When InGaO₃(0001) [P6₃/mmc] on a hafnium diselenide (0001) [P-3m1] substrate is calculated with r2SCAN+rVV10 with HSE06 band edges, the valence band lineup (InGaO₃ measured from HfSe₂) is -3.54 eV and the conduction band lineup (InGaO₃ measured from HfSe₂) is -1.25 eV.

When molybdenum ditelluride (0001) [P6₃/mmc] on an Y₃TaO₇(110) [C222₁] substrate is calculated with r2SCAN+rVV10 with HSE06 band edges, the valence band lineup (MoTe₂ measured from Y₃TaO₇) is 1.72 eV and the conduction band lineup (MoTe₂ measured from Y₃TaO₇) is -2.14 eV.

When InGaAs₂(112) [P-4m2] [zincblende (110)] on a molybdenum diselenide (0001) [P6₃/mmc] substrate is calculated with r2SCAN+rVV10 with HSE06 band edges, the valence band lineup (InGaAs₂ measured from MoSe₂) is 0.352 eV and the conduction band lineup (InGaAs₂ measured from MoSe₂) is -0.490 eV.

We ran r2SCAN+rVV10 with HSE06 band edges on cadmium bromide (0001) [P6₃mc] [4H polytype] on a potassium tetrachloroplatinate (100) [P4/mmm] substrate and found that its valence band lineup (CdBr₂ measured from K₂PtCl₄) is -2.62 eV and its conduction band lineup (CdBr₂ measured from K₂PtCl₄) is -1.81 eV.

When arsenic triselenide (010) [P2₁/c] on a BaHfN₂(001) [P4/nmm] substrate is calculated with r2SCAN+rVV10 with HSE06 band edges, the valence band lineup (As₂Se₃ measured from BaHfN₂) is -1.05 eV and the conduction band lineup (As₂Se₃ measured from BaHfN₂) is -1.23 eV.

When calcium zirconate (100) [Pnma] on a gallium arsenide (110) [F-43m] substrate is calculated with r2SCAN+rVV10 with HSE06 band edges, the valence band lineup (CaZrO₃ measured from GaAs) is -3.52 eV and the conduction band lineup (CaZrO₃ measured from GaAs) is 0.810 eV.

When thorium oxytelluride (001) [P4/nmm] on an AgIn₅Se₈(001) [P-42m] substrate is calculated with r2SCAN+rVV10 with HSE06 band edges, the valence band lineup (ThOTe measured from AgIn₅Se₈) is 0.495 eV and the conduction band lineup (ThOTe measured from AgIn₅Se₈) is -0.144 eV.

When manganese telluride (0001) [P6₃/mmc] on a gallium arsenide (111)B [F-43m] substrate is calculated with r2SCAN+rVV10 with HSE06 band edges, the valence band lineup (MnTe measured from GaAs) is -0.745 eV and the conduction band lineup (MnTe measured from GaAs) is -0.986 eV.

We ran r2SCAN+rVV10 with HSE06 band edges on magnesium stannide (110) [Fm-3m] on a copper gallium sulfide (101) [I-42d] substrate and found that its valence band lineup (Mg₂Sn measured from CuGaS₂) is 1.17 eV and its conduction band lineup (Mg₂Sn measured from CuGaS₂) is -0.975 eV.

When Si₃Ge(112) [P-4m2] [diamond structure (110)] on a dicopper tin trisulfide (010) [Cc] substrate is calculated with r2SCAN+rVV10 with HSE06 band edges, the valence band lineup (Si₃Ge measured from Cu₂SnS₃) is 0.197 eV and the conduction band lineup (Si₃Ge measured from Cu₂SnS₃) is 0.420 eV.

When zinc oxide (11-20) [P6₃mc] on a silver sulfate (001) [Fddd] substrate, fit 2 is calculated with r2SCAN+rVV10 with HSE06 band edges, the valence band lineup (ZnO measured from Ag₂SO₄) is -0.393 eV and the conduction band lineup (ZnO measured from Ag₂SO₄) is -1.03 eV.

When OsAs₂(001) [Pnnm] on a molybdenum disulfide (0001) [R3m] substrate is calculated with r2SCAN+rVV10 with HSE06 band edges, the valence band lineup (OsAs₂ measured from MoS₂) is -0.0491 eV and the conduction band lineup (OsAs₂ measured from MoS₂) is -0.206 eV.

We ran r2SCAN+rVV10 with HSE06 band edges on SrMg₂Bi₂(0001) [P-3m1] on a cadmium silicon arsenide (110) [I-42d] substrate and found that its valence band lineup (SrMg₂Bi₂ measured from CdSiAs₂) is 0.742 eV and its conduction band lineup (SrMg₂Bi₂ measured from CdSiAs₂) is -0.147 eV.

We ran r2SCAN+rVV10 with HSE06 band edges on cadmium cyanamide (01-12) [R-3m] on a SrMg₂N₂(10-11) [P-3m1] substrate and found that its valence band lineup (CdCN₂ measured from SrMg₂N₂) is -0.880 eV and its conduction band lineup (CdCN₂ measured from SrMg₂N₂) is -0.228 eV.

When Fd-3m Ca2Ta2O7(110) on R3m GeTe(11-20) is calculated with r2SCAN+rVV10 with HSE06 band edges, the valence band lineup (Ca₂Ta₂O₇ measured from GeTe) is -2.11 eV and the conduction band lineup (Ca₂Ta₂O₇ measured from GeTe) is 0.898 eV.

We ran r2SCAN+rVV10 with HSE06 band edges on zinc germanium phosphide (110) [I-42d] on a lanthanum aluminate (11-20) [R-3c] substrate and found that its valence band lineup (ZnGeP₂ measured from LaAlO₃) is 3.47 eV and its conduction band lineup (ZnGeP₂ measured from LaAlO₃) is 0.0894 eV.

When Fm-3m Li2O(111) on P3221 SiO2(10-10) is calculated with r2SCAN+rVV10 with HSE06 band edges, the valence band lineup (Li₂O measured from SiO₂) is 1.85 eV and the conduction band lineup (Li₂O measured from SiO₂) is 0.653 eV.

When aluminum nitride (11-20) [P6₃mc] on a magnesium silicon nitride (010) [Pna2₁] substrate is calculated with r2SCAN+rVV10 with HSE06 band edges, the valence band lineup (AlN measured from MgSiN₂) is 0.164 eV and the conduction band lineup (AlN measured from MgSiN₂) is 0.220 eV.

We ran r2SCAN+rVV10 with HSE06 band edges on BaSiN₂(010) [Cmce] on an aluminum antimonide (110) [F-43m] substrate and found that its valence band lineup (BaSiN₂ measured from AlSb) is 0.569 eV and its conduction band lineup (BaSiN₂ measured from AlSb) is 3.15 eV.

We ran r2SCAN+rVV10 with HSE06 band edges on lanthanum fluorosulfide (001) [P4/nmm] on a tin telluride (100) [Fm-3m] substrate and found that its valence band lineup (LaSF measured from SnTe) is -2.62 eV and its conduction band lineup (LaSF measured from SnTe) is -0.523 eV.

We ran r2SCAN+rVV10 with HSE06 band edges on lead fluorobromide (001) [P4/nmm] on a barium titanate (100) [P4mm] substrate and found that its valence band lineup (PbBrF measured from BaTiO₃) is -1.02 eV and its conduction band lineup (PbBrF measured from BaTiO₃) is -1.04 eV.

We ran r2SCAN+rVV10 with HSE06 band edges on P4/nmm CaHBr(001) on Fm-3m K2Pt(111) and found that its valence band lineup (CaHBr measured from K₂Pt) is -4.11 eV and its conduction band lineup (CaHBr measured from K₂Pt) is -0.785 eV.

When Ca₃AsN(100) [Pnma] on a gallium phosphide (110) [F-43m] substrate is calculated with r2SCAN+rVV10 with HSE06 band edges, the valence band lineup (Ca₃AsN measured from GaP) is 0.726 eV and the conduction band lineup (Ca₃AsN measured from GaP) is 0.144 eV.

We ran r2SCAN+rVV10 with HSE06 band edges on magnesium metavanadate (001) [C2/m] on an alumina(01-12) [R-3c] substrate and found that its valence band lineup (MgV₂O₆ measured from Al₂O₃) is -0.569 eV and its conduction band lineup (MgV₂O₆ measured from Al₂O₃) is -4.78 eV.